Calculated properties

[r²SCAN] MgAl₃O (magnesium aluminum oxide) (P3̄m1, no. 164): density = 2.85 g/cc, energy relative to competing phases = 128 meV/atom, cohesive energy = 4.13 eV per atom, total DOS at the Fermi energy = 0.24 per eV per atom
[r²SCAN] CrFeGe (chromium iron germanide) (Pnma, no. 62): formation enthalpy = 0.01 eV per atom
[r²SCAN] MgSi₃ (magnesium silicide) (P2₁/m, no. 11), spin-unpolarized: density = 2.28 g/cc, cohesive energy = 3.92 eV per atom, total DOS at the Fermi energy = 0.105 per eV per atom
[r²SCAN] RuRe2O6 (P42/mnm), (001) surface: work function Φ = 4.18 eV
[r²SCAN] AlMo₂N₅ (aluminum molybdenum nitride) (P2/c, no. 13): cell volume per atom = 17.0 Å³/atom
[r²SCAN] VCrOI₂ (P4₂/mmc, no. 131) (remark: not an altermagnet, but too close in energy to one to be ranked): current spin polarization along the optimal direction = 0.00 %, maximum altermagnetic splitting ΔE_max = 0.00 eV, mean altermagnetic band splitting = 0.000 eV
[r²SCAN] NaLiHgO₂ (sodium lithium mercury oxide) (P4/nmm, no. 129), (201) slab: surface formation energy = 0.18 J m⁻²
[r²SCAN] GaMoO₂ (gallium molybdenum oxide) (P2₁/m, no. 11), spin-unpolarized: density = 6.74 g/cc, cohesive energy = 5.10 eV per atom